Calculated properties

compound; case; theory; remark; result
free-standing rutile (P42/mnm) TiO2(101) slab with 6 cation layers; 2×1 surface unit cell, area 50 Å², HF adsorbed on both sides, 2 on each; r²SCAN+rVV10; "not checked against measurements; sensitive to the arrangement of H"; "magnitude of the difference between its faces' vacuum levels 0.00 eV; change in ionisation energy from the bare film (from the bulk band edge, mean of both faces) 0.82 eV"
isolated slab with 3 metal-atom layers built from bulk P21/c Hf0.5Zr0.5O2 in the (-111) orientation; cations ordered in alternating Hf and Zr planes, 4 H2O per surface, in-plane cell area 44 Å²; LDA on r²SCAN+rVV10 geometries; "not checked against measurements; some molecules are loosely bound and turn easily; sensitive to the arrangement of H"; magnitude of the difference between its faces' vacuum levels 0.01 eV
a free-standing (0001) film of 8 cation layers cut from α (corundum, R-3c) Al2O3; indexed on a 4.8 × 4.8 × 13.0 Å cell, with 1 HF taken up on each face per 20 Å² cell; PBEsol on r²SCAN+rVV10 geometries; "not checked against measurements; sensitive to the arrangement of H"; magnitude of the difference between its faces' vacuum levels 0.00 eV
a free-standing (-111) film of 5 cation layers cut from monoclinic (P21/c) ZrO2; with 3 NH3 taken up on each face per 44 Å² cell; r²SCAN on r²SCAN+rVV10 geometries; "not checked against measurements; sensitive to the arrangement of H"; magnitude of the difference between its faces' vacuum levels 0.00 eV
Pca2_1 HfO2 (010) slab in vacuum (6 cation layers); polar axis [001], HCl-covered surfaces (1 HCl/26 Å² each); r²SCAN+rVV10; "not checked against measurements; sensitive to the arrangement of H"; "magnitude of the difference between its faces' vacuum levels 0.00 eV; change in ionisation energy from the bare film (from the bulk band edge, mean of both faces) 0.68 eV"
isolated GaN(10-10) slab of 6 cation planes built from the P6_3mc wurtzite phase; 2×1 surface unit cell, area 33 Å², H2O adsorbed on both sides, 3 on each; LDA on r²SCAN+rVV10 geometries; "not checked against measurements; some molecules are loosely bound and turn easily; sensitive to the arrangement of H"; magnitude of the difference between its faces' vacuum levels 0.00 eV
a free-standing (210) film of 16 cation layers cut from rock salt (Fm-3m) MgO; 2×1 cell, with 2 HF taken up on each face per 39 Å² cell; r²SCAN on r²SCAN+rVV10 geometries; "not checked against measurements; sensitive to the arrangement of H"; magnitude of the difference between its faces' vacuum levels 0.00 eV
a free-standing (10-10) film of 6 cation layers cut from wurtzite (P63mc) ZnO; 2×1 cell, with 3 HF taken up on each face per 34 Å² cell; LDA on r²SCAN+rVV10 geometries; "not checked against measurements; sensitive to the arrangement of H"; magnitude of the difference between its faces' vacuum levels 0.02 eV
freestanding Ga2O3 membrane with (010) faces and 10 cation layers, taken from the β polymorph (C2/m); orientation given for a 12.2 × 3.0 × 5.8 Å bulk cell, each surface carrying 7 adsorbed HF per 69 Å²; r²SCAN+rVV10; "not checked against measurements; sensitive to the arrangement of H"; magnitude of the difference between its faces' vacuum levels 0.00 eV